Computed values

Q: What does DFT-r2SCAN give for Ti$_6$CN in C2/m?
A: The free-carrier plasma energy without interband screening is 3.32 eV, the smallest principal Drude plasma energy ħω_p is 2.81 eV, the position of the lowest plasmon resonance is 15.19 eV, the α$_s$ (opaque sample) is 47 %, the visible light transmission (VLT) through a 10 nm film is 26 % and the hyperbolic window width is 0.03 eV.

Q: What does DFT-r2SCAN give for ScIrZnGa in F$\bar{4}$3m?
A: The free-carrier plasma energy without interband screening is 5.19 eV, the position of the lowest plasmon resonance is 18.11 eV, the α$_s$ (opaque sample) is 49 %, the visible light transmission (VLT) through a 10 nm film is 29 % and the interband ε$_2$ averaged over 800–2500 nm is 14.

Q: What does DFT-r2SCAN give for Pd4PtIn in Cmmm?
A: The free-carrier plasma energy without interband screening is 4.74 eV, the smallest principal Drude plasma energy ħω_p is 4.18 eV, the position of the lowest plasmon resonance is 21.72 eV, the negative of the ratio of the real to the imaginary part of the permittivity at 633 nm is 0.62, the α$_s$ (opaque sample) is 32 % and the visible light transmission (VLT) through a 10 nm film is 25 %.

Q: What does DFT-r2SCAN give for Zn$_5$GaAl$_6$ in P2/m?
A: The free-carrier plasma energy without interband screening is 11.07 eV, the smallest principal Drude plasma energy ħω_p is 10.89 eV, the position of the lowest plasmon resonance is 14.73 eV, the negative of the ratio of the real to the imaginary part of the permittivity at 633 nm is 0.67, the α$_s$ (opaque sample) is 12 % and the visible light transmission (VLT) through a 10 nm film is 8 %.

Task: estimate the DFT-r2SCAN result for WPt$_2$Ag in P4/mmm.
Answer: free-carrier plasma energy without interband screening 5.85 eV, smallest principal Drude plasma energy ħω_p 5.78 eV, negative of the ratio of the real to the imaginary part of the permittivity at 633 nm 0.31, α$_s$ (opaque sample) 34 %, visible light transmission (VLT) through a 10 nm film 20 % and hyperbolic window width 0.00 eV

Q: What does DFT-r2SCAN give for HfTiNiRh in F$\bar{4}$3m?
A: The free-carrier plasma energy without interband screening is 5.37 eV, the position of the lowest plasmon resonance is 13.98 eV, the negative of the ratio of the real to the imaginary part of the permittivity at 633 nm is 0.07, the α$_s$ (opaque sample) is 40 %, the visible light transmission (VLT) through a 10 nm film is 44 % and the interband ε$_2$ averaged over 800–2500 nm is 30.

Q: What does DFT-r2SCAN give for BaPd$_2$PtAs$_2$ in I4/mmm?
A: The free-carrier plasma energy without interband screening is 4.57 eV, the smallest principal Drude plasma energy ħω_p is 3.67 eV, the position of the lowest plasmon resonance is 10.54 eV, the α$_s$ (opaque sample) is 52 %, the visible light transmission (VLT) through a 10 nm film is 50 % and the hyperbolic window width is 0.00 eV.

Task: estimate the DFT-r2SCAN result for Zr$_2$Pt$_2$Ge in P4/mbm.
Answer: free-carrier plasma energy without interband screening 4.52 eV, smallest principal Drude plasma energy ħω_p 3.29 eV, position of the lowest plasmon resonance 15.79 eV, α$_s$ (opaque sample) 39 %, visible light transmission (VLT) through a 10 nm film 17 % and hyperbolic window width 0.00 eV

Task: estimate the DFT-r2SCAN result for ordered Hf$_{0.5}$Zr$_{2.5}$C$_2$ in C2/m.
Answer: free-carrier plasma energy without interband screening 2.45 eV, smallest principal Drude plasma energy ħω_p 1.74 eV, position of the lowest plasmon resonance 19.28 eV, negative of the ratio of the real to the imaginary part of the permittivity at 633 nm 0.04, α$_s$ (opaque sample) 50 % and visible light transmission (VLT) through a 10 nm film 38 %

Task: estimate the DFT-r2SCAN result for CaAgZnGa$_2$ in I$\bar{4}$m2.
Answer: free-carrier plasma energy without interband screening 6.49 eV, smallest principal Drude plasma energy ħω_p 6.06 eV, position of the lowest plasmon resonance 12.17 eV, negative of the ratio of the real to the imaginary part of the permittivity at 633 nm 0.49, α$_s$ (opaque sample) 34 % and visible light transmission (VLT) through a 10 nm film 37 %

Q: What does DFT-r2SCAN give for BaCa$_2$LaPd in P4/mmm?
A: The free-carrier plasma energy without interband screening is 2.39 eV, the smallest principal Drude plasma energy ħω_p is 2.17 eV, the position of the lowest plasmon resonance is 9.47 eV, the negative of the ratio of the real to the imaginary part of the permittivity at 633 nm is 0.31, the α$_s$ (opaque sample) is 43 % and the visible light transmission (VLT) through a 10 nm film is 40 %.

Task: estimate the DFT-r2SCAN result for TiCu$_4$Zn$_3$ in P4/mmm.
Answer: free-carrier plasma energy without interband screening 4.42 eV, smallest principal Drude plasma energy ħω_p 4.00 eV, position of the lowest plasmon resonance 13.88 eV, α$_s$ (opaque sample) 41 %, visible light transmission (VLT) through a 10 nm film 23 % and hyperbolic window width 0.00 eV

Task: estimate the DFT-r2SCAN result for Sc$_3$Cu$_2$Cd in P4/mmm.
Answer: free-carrier plasma energy without interband screening 4.91 eV, smallest principal Drude plasma energy ħω_p 4.77 eV, position of the lowest plasmon resonance 12.67 eV, negative of the ratio of the real to the imaginary part of the permittivity at 633 nm 0.16, α$_s$ (opaque sample) 45 % and visible light transmission (VLT) through a 10 nm film 42 %

Task: estimate the DFT-r2SCAN result for ScMg$_2$Au in Cmcm.
Answer: free-carrier plasma energy without interband screening 4.01 eV, smallest principal Drude plasma energy ħω_p 3.92 eV, position of the lowest plasmon resonance 11.21 eV, negative of the ratio of the real to the imaginary part of the permittivity at 633 nm 0.80, α$_s$ (opaque sample) 33 % and visible light transmission (VLT) through a 10 nm film 34 %

Task: estimate the DFT-r2SCAN result for Nb$_6$Mo$_5$Ga in Immm.
Answer: free-carrier plasma energy without interband screening 4.47 eV, smallest principal Drude plasma energy ħω_p 4.18 eV, position of the lowest plasmon resonance 11.48 eV, negative of the ratio of the real to the imaginary part of the permittivity at 633 nm 0.10, α$_s$ (opaque sample) 35 % and visible light transmission (VLT) through a 10 nm film 15 %

Task: estimate the DFT-r2SCAN result for Mg$_2$Pt$_3$Al in P$\bar{3}$m1.
Answer: free-carrier plasma energy without interband screening 7.72 eV, smallest principal Drude plasma energy ħω_p 7.56 eV, position of the lowest plasmon resonance 18.07 eV, negative of the ratio of the real to the imaginary part of the permittivity at 633 nm 0.74, α$_s$ (opaque sample) 27 % and visible light transmission (VLT) through a 10 nm film 34 %

Task: estimate the DFT-r2SCAN result for Y$_2$NbRu$_3$ in Cmmm.
Answer: free-carrier plasma energy without interband screening 4.66 eV, smallest principal Drude plasma energy ħω_p 4.37 eV, position of the lowest plasmon resonance 11.53 eV, α$_s$ (opaque sample) 44 %, visible light transmission (VLT) through a 10 nm film 20 % and hyperbolic window width 0.00 eV

Task: estimate the DFT-r2SCAN result for Mg$_2$RhIn$_5$ in Cmcm.
Answer: free-carrier plasma energy without interband screening 5.10 eV, smallest principal Drude plasma energy ħω_p 4.13 eV, position of the lowest plasmon resonance 12.14 eV, negative of the ratio of the real to the imaginary part of the permittivity at 633 nm 0.76, α$_s$ (opaque sample) 24 % and visible light transmission (VLT) through a 10 nm film 15 %

Task: estimate the DFT-r2SCAN result for MgNi$_2$Si in Pnma.
Answer: free-carrier plasma energy without interband screening 3.60 eV, smallest principal Drude plasma energy ħω_p 2.89 eV, position of the lowest plasmon resonance 18.26 eV, negative of the ratio of the real to the imaginary part of the permittivity at 633 nm 0.25, α$_s$ (opaque sample) 42 % and visible light transmission (VLT) through a 10 nm film 31 %

Q: What does DFT-r2SCAN give for TiFeAl$_2$ in F$\bar{4}$3m?
A: The free-carrier plasma energy without interband screening is 1.61 eV, the position of the lowest plasmon resonance is 18.13 eV, the α$_s$ (opaque sample) is 45 %, the visible light transmission (VLT) through a 10 nm film is 22 % and the interband ε$_2$ averaged over 800–2500 nm is 32.

Task: estimate the DFT-r2SCAN result for NiPt3Si4 in P21/m.
Answer: free-carrier plasma energy without interband screening 4.41 eV, smallest principal Drude plasma energy ħω_p 3.70 eV, position of the lowest plasmon resonance 20.77 eV, α$_s$ (opaque sample) 50 %, visible light transmission (VLT) through a 10 nm film 29 % and hyperbolic window width 0.00 eV

Task: estimate the DFT-r2SCAN result for Rh$_7$Ge in Fm$\bar{3}$m.
Answer: free-carrier plasma energy without interband screening 6.51 eV, position of the lowest plasmon resonance 21.68 eV, negative of the ratio of the real to the imaginary part of the permittivity at 633 nm 0.85, α$_s$ (opaque sample) 23 %, visible light transmission (VLT) through a 10 nm film 14 % and interband ε$_2$ averaged over 800–2500 nm 75

Task: estimate the DFT-r2SCAN result for MgZrTi$_2$ in P4mm.
Answer: free-carrier plasma energy without interband screening 2.71 eV, smallest principal Drude plasma energy ħω_p 2.52 eV, position of the lowest plasmon resonance 15.64 eV, negative of the ratio of the real to the imaginary part of the permittivity at 633 nm 0.30, α$_s$ (opaque sample) 37 % and visible light transmission (VLT) through a 10 nm film 19 %

Task: estimate the DFT-r2SCAN result for Ca$_8$CuIn$_2$ in C2/m.
Answer: free-carrier plasma energy without interband screening 1.99 eV, smallest principal Drude plasma energy ħω_p 1.73 eV, position of the lowest plasmon resonance 10.11 eV, negative of the ratio of the real to the imaginary part of the permittivity at 633 nm 0.59, α$_s$ (opaque sample) 41 % and visible light transmission (VLT) through a 10 nm film 39 %

Q: What does DFT-r2SCAN give for La2Pd3PtSi4 in P-4m2?
A: The free-carrier plasma energy without interband screening is 4.43 eV, the smallest principal Drude plasma energy ħω_p is 2.81 eV, the position of the lowest plasmon resonance is 15.30 eV, the negative of the ratio of the real to the imaginary part of the permittivity at 633 nm is 0.21, the α$_s$ (opaque sample) is 43 % and the visible light transmission (VLT) through a 10 nm film is 36 %.

Q: What does DFT-r2SCAN give for Ag$_8$In$_2$Al in C2/m?
A: The free-carrier plasma energy without interband screening is 6.48 eV, the smallest principal Drude plasma energy ħω_p is 5.76 eV, the negative of the ratio of the real to the imaginary part of the permittivity at 633 nm is 0.88, the α$_s$ (opaque sample) is 25 %, the visible light transmission (VLT) through a 10 nm film is 31 % and the hyperbolic window width is 0.00 eV.

Q: What does DFT-r2SCAN give for La$_2$RuGa$_6$ in Fm$\bar{3}$m?
A: The free-carrier plasma energy without interband screening is 3.52 eV, the position of the lowest plasmon resonance is 13.94 eV, the α$_s$ (opaque sample) is 47 %, the visible light transmission (VLT) through a 10 nm film is 23 % and the interband ε$_2$ averaged over 800–2500 nm is 29.

Task: estimate the r2SCAN+rVV10 result for SrBi$_2$Cu$_2$O$_4$Te$_2$ in I4/mmm.
Answer: free-carrier plasma energy without interband screening 2.74 eV, smallest principal Drude plasma energy ħω_p 0.84 eV, position of the lowest plasmon resonance 1.74 eV, spectral width of the transmission window above the plasmon 0.00 eV, α$_s$ (opaque sample) 67 % and visible light transmission (VLT) through a 10 nm film 89 %

Task: estimate the DFT-r2SCAN result for Pd$_4$AuIn in C2/m.
Answer: free-carrier plasma energy without interband screening 6.10 eV, smallest principal Drude plasma energy ħω_p 5.88 eV, negative of the ratio of the real to the imaginary part of the permittivity at 633 nm 0.47, α$_s$ (opaque sample) 35 %, visible light transmission (VLT) through a 10 nm film 30 % and hyperbolic window width 0.00 eV

Task: estimate the DFT-r2SCAN result for PdAu$_6$Zn$_8$ in R$\bar{3}$.
Answer: free-carrier plasma energy without interband screening 5.70 eV, smallest principal Drude plasma energy ħω_p 5.40 eV, position of the lowest plasmon resonance 10.36 eV, negative of the ratio of the real to the imaginary part of the permittivity at 633 nm 1.4, α$_s$ (opaque sample) 22 % and visible light transmission (VLT) through a 10 nm film 31 %

Q: What does DFT-r2SCAN give for Ca$_2$Zn$_7$Ga in P$\bar{4}$m2?
A: The free-carrier plasma energy without interband screening is 6.48 eV, the smallest principal Drude plasma energy ħω_p is 5.63 eV, the position of the lowest plasmon resonance is 12.16 eV, the negative of the ratio of the real to the imaginary part of the permittivity at 633 nm is 0.86, the α$_s$ (opaque sample) is 26 % and the visible light transmission (VLT) through a 10 nm film is 28 %.

Q: What does DFT-r2SCAN give for TaWO6 in Fm-3m?
A: The free-carrier plasma energy without interband screening is 2.27 eV, the position of the lowest plasmon resonance is 1.06 eV, the spectral width of the transmission window above the plasmon is 1.65 eV, the α$_s$ (opaque sample) is 78 %, the visible light transmission (VLT) through a 10 nm film is 93 % and the interband ε$_2$ averaged over 800–2500 nm is 0.81.